r²SCAN run on Ir2RuB2 (P-6m2, #187) finished: formation enthalpy = -0.20 eV atom⁻¹
r2SCAN+rVV10 run on ScLi3Br6 (C2, #5) finished: net spin moment = 0.00 Bohr magnetons per atom
r2SCAN+D4 run on Mo2AcLaN6 (Pmc21, #26) finished: net spin moment = 0.00 Bohr magnetons per atom
r²SCAN run on TcSc2O5 (P1, #1) finished: formation enthalpy = -2.98 eV atom⁻¹
r2SCAN+rVV10 run on W3S14 (Cm, #8) finished: V/N = 23.1 Å³ per atom
r2SCAN+rVV10 run on Au2BaSe2 (C2/m, #12) finished: net spin moment = 0.00 Bohr magnetons per atom
optB86b-vdW run on SrCsBr3 (Cmcm, #63) finished: V/N = 38.0 Å³ per atom
r2SCAN0 run on BeSiO3 (Aem2, #39) finished: V/N = 10.3 Å³ per atom
r²SCAN run on FeKTe2 (I-4m2, #119) finished: density = 4.52 g/cm3, energy above the convex hull of competing phases = 67 meV/atom, cohesive energy per atom = 3.08 eV atom⁻¹
r2SCAN+U+rVV10 run on Fe3K2F8 (R-3, #148) (remark: the magnetic order is undecided) finished: site magnetic moment (max.) = 3.44 μB, saturation magnetic polarisation Js = 0.68 T, ferromagnetic stabilization energy relative to the lowest competing magnetic order = 0.0 meV per magnetic atom
r²SCAN run on BiMg2O2(PO4) (Cmcm) finished: formation enthalpy = -2.50 eV atom⁻¹
r2SCAN+rVV10 run on tetragonal AuCsBr3 perovskite finished: shear modulus of elasticity = 8.9 GPa, E-modulus = 23 GPa
r²SCAN run on V2CrO4 (I41md, #109) finished: site magnetic moment (max.) = 2.37 μB, saturation magnetic polarisation Js = 0.00 T
r²SCAN run on La4N2Se3 (C2/c, #15) finished: V/N = 25.6 Å³ per atom
r2SCAN+rVV10 run on LuKS2 (R-3m, #166) finished: formation enthalpy = -2.16 eV atom⁻¹
GGA-PBE run on BaK2GeS4 (Cc, #9) finished: V/N = 29.1 Å³ per atom